At the r2SCAN+rVV10 with HSE06 band edges level, P3121 BaZnO2(10-10) on F-43m BAs(111)B shows a VBM of BaZnO2 relative to BAs of -3.19 eV and a CBM of BaZnO2 relative to BAs of -0.97 eV.
At the r2SCAN+rVV10 level, diamond-structured C(001) covered by Pt3Sn(111) (remark: this method failed its lab check) shows a work of separation of 3.32 J m⁻², a work of adhesion (capped at twice the metal surface energy) of 3.32 J m⁻² and a wetting angle θ of 20 °.
At the r2SCAN+rVV10 level, CrB(111) on a KCuO2(010) substrate shows a shortest distance across the interface of 3.19 Å and a dipole potential step across the interface of 2.11 eV.
At the DFT (r2SCAN) level, Ga substituting for Si at the Sc3Si5(11-20)/Si(001) interface (1.12×10¹⁴ per cm²) (remark: a lone dopant may differ; an idealized interface; this method failed its lab check) shows an n-SBH shift relative to the undoped interface of 0.10 eV.
According to DFT (r2SCAN), the interface between ErH2 and 6H-SiC(0001) has a specific interface energy γi of 1.62 J m⁻².
According to r2SCAN+rVV10 with dielectric-dependent hybrid r2SCAN band edges, GaSb(110) deposited on InGaAs2(100) [zincblende (110)] (remark: not checked against measurements) has a VBM of GaSb relative to InGaAs2 of 0.59 eV and a CBM of GaSb relative to InGaAs2 of 0.57 eV.
According to r2SCAN+rVV10, Hf2S(0001) on a TiSi2(111) (Fddd) substrate has a work of separation of 3.67 J m⁻², a shortest distance across the interface of 2.57 Å and a work function difference (Hf2S minus TiSi2) of -0.05 eV.
According to HSE06 with spin–orbit coupling, the GaAs0.625P0.375/Si0.09375Ge0.90625 heterojunction, (110) orientation, at the in-plane lattice constant of Ge (remark: this method failed a lab check: barrier for electrons) has a CBM of Si0.09375Ge0.90625 relative to GaAs0.625P0.375 of -0.154 eV.
At the r2SCAN with HSE06 band edges level, a crystalline Ti3NbN4 gate electrode on HfO2, with 4.5 interfacial O atoms per nm² (remark: a learned potential made the glass; doubtful) shows a p-type barrier height of 3.131 eV.
At the r2SCAN+rVV10 level, Ni3Sn4(001) on a tetragonal HfO2(100) substrate shows a shortest distance across the interface of 2.03 Å and a dipole potential step across the interface of 0.96 eV.
According to r2SCAN+rVV10, I4/mmm Sr2ZnN2(001) on I4/m Ba2CaWO6(110) has a work of separation of 1.14 J m⁻², a shortest distance across the interface of 1.90 Å and a dipole potential step across the interface of -1.71 eV.
At the r2SCAN+rVV10 with HSE06 band edges level, bixbyite-structured In2O3(110) covered by In(101) shows an n-type barrier height of -0.23 eV.
At the r2SCAN+rVV10 with HSE06 band edges level, a NbPd3(001)/Hg2GeSe4(001) Schottky contact (remark: this method failed a lab check: a barrier's change between two metals on one substrate) shows an n-type barrier height of 0.34 eV and a p-type barrier height of 0.78 eV.
According to r2SCAN+rVV10, AlP(110) on an InGaN2(100) [wurtzite (11-20)] substrate has a work of separation of 1.66 J m⁻², a shortest distance across the interface of 1.81 Å and a dipole potential step across the interface of 1.37 eV.
According to r2SCAN+rVV10, HoAs(100) on an AlGa3N4(010) [wurtzite (11-20)] substrate has a shortest distance across the interface of 2.33 Å and a dipole potential step across the interface of -0.49 eV.
At the DFT (r2SCAN) level, the interface between Mo3Ga and Si(001) shows a specific interface energy γi of 1.40 J m⁻².